{"formula": "an O vacancy near the interface of orthorhombic Hf0.5Zr0.5O2(100) on amorphous Al2O3", "case": "0.1 Å into the orthorhombic Hf0.5Zr0.5O2 from interface 2, at a site bonded to 1 Al + 1 Hf + 1 Zr", "xc": "DFT-HSE06", "remark": "one site in one model; shallow levels aren't counted", "stable charge with the Fermi level at the VBM of orthorhombic Hf0.5Zr0.5O2 [e]": 2, "stable charge with the Fermi level at the CBM of orthorhombic Hf0.5Zr0.5O2 [e]": 0.00}
{"formula": "(V_O + 2H) defect near the interface of orthorhombic Hf0.5Zr0.5O2(100) on an amorphous SiO2 layer", "case": "3.0 Å into the orthorhombic Hf0.5Zr0.5O2 from interface 1", "xc": "DFT-r2SCAN", "remark": "one site in one model; shallow levels aren't counted; the passivant doesn't stay bonded at the defect; a nearby site is lower; a lower state of another sort isn't counted; its depth differs with its charge", "stable charge with the Fermi level at the VBM of orthorhombic Hf0.5Zr0.5O2 [e]": 4, "stable charge with the Fermi level at the CBM of orthorhombic Hf0.5Zr0.5O2 [e]": -1}